DFT results

C vacancy near the interface of SiO2 on 4H-SiC(11-20), 2.2 Å into the 4H-SiC from interface 2, at a site bonded to 4 Si by HISS (remark: one site in one model; the defect moves or rebonds away from this site; a charge may be bound only by the small cell; the same calculation in HSE06 missed its lab check) -> effective correlation energy U (charge 0) 1.97 eV, effective correlation energy U (charge -1) -0.56 eV
low-density amorphous InGaZnO₄ (5.53 g/cm³) with one O atom replaced by N, at an O site originally bonded to Ga at 1.87 Å, In at 2.11 Å, In at 2.24 Å, In at 2.42 Å by DFT-r2SCAN (remark: a learned potential made the glass; not checked against measurements, and a related check on crystals missed; a single hole may be bound too weakly; one site in one model; includes a lasting rearrangement of the glass) -> effective correlation energy U -0.57 eV